Calculated properties

HSE06+D3(BJ)//r2SCAN+rVV10 predicts that a single Mo adatom on hydroxylated monoclinic HfO2(-111), with 2.3 terminal OH and 2.3 bridging OH per nm² (unreacted with the surface) (remark: the same calculation in r2SCAN+rVV10 missed its lab check) has a −E_ads, relative to the free atom (positive for stable adsorption) of 1.38 eV.

rev-vdW-DF2 predicts that Al(CH3)Cl(ads) → Al(CH3)(ads) + Cl(ads) on the Co(0001) surface has an Al-Cl bond length in the transition state (breaking bond) of 2.39 angstrom, a magnitude of the TS imaginary frequency with the slab atoms held fixed of 5 cm⁻¹, a net adsorbate charge at the transition state from Bader analysis of 0.49 e and a ZPE(TS) − ZPE(reactant state) of 0.00 eV.

rev-vdW-DF2 gives cyclo[CH2CH2CHCHCH] adsorbed on Ni/Si-terminated NiSi(111) a nearest-neighbour C_ads–Si_surf distance of 1.93 angstrom and a longest C-C bond length in the adsorbate of 1.55 angstrom.

HSE06 on r2SCAN geometries gives a Ga atom (neighbours O at 1.84, 1.84 and 1.90 Å; nearest metal Zn at 3.03 Å; 1.73 Å from the defect) with the most spin in its sphere at an O vacancy (charge +1; the missing O was bonded to 1 Ga and 2 Zn; nearest metals Ga at 1.7 Å, Zn at 2.1 Å, Zn at 2.4 Å, Ga at 3.2 Å and Ga at 3.4 Å) in InGaZnO4 in the amorphous state (remark: not checked against measurements; a learned potential made the glass; it may ionize in a larger cell; this method's Ga and In couplings were 30 to 70% too small in two measured radicals; the isotropic part lacks core polarization; this form is never the stable one in HSE06) a Ga-69 isotropic HFCC of 2123 MHz, a ⁶⁹Ga principal hyperfine coupling (smallest in magnitude) of 2057 MHz, a gallium-69 principal hyperfine parameter A of intermediate magnitude of 2057 MHz and a largest-magnitude ⁶⁹Ga A-tensor principal component of 2254 MHz.